{"formula": "trigonal MoTiC", "sg": "P3m1", "case": "substitutional N impurity at the C site (NC), site fraction 1/9", "xc": "MACE-MPA-0 (machine-learned potential)", "substitution energy [eV]": -1.04}